AlBP₂ [P3m1], pressure: 1.5 GPa / HSE12 / volume: 15.5 Å³/atom
Sr₂RuGa [R3m], pressure: 3 GPa / OFR2 / volume: 29.1 Å³/atom
CuAlTe₂ [I4̄2d] / PBEsol+D3 / volume: 26.5 Å³/atom
Cu3Au-type NiPt₃ / r²SCAN+rVV10 / volume: 14.1 Å³/atom
ordered PdGe₀.₅Si₀.₅ [Fm3̄m] / MS2 / volume: 14.4 Å³/atom
Na₂AcLuS₄ [P2/m] / r²SCAN / volume: 24.6 Å³/atom
ordered CsZnAs₀.₂₅P₀.₇₅ [Imm2] / r²SCAN / volume: 28.9 Å³/atom
ordered AuAlSe₁.₅Te₀.₅ [C2] / PBEsol / volume: 24.8 Å³/atom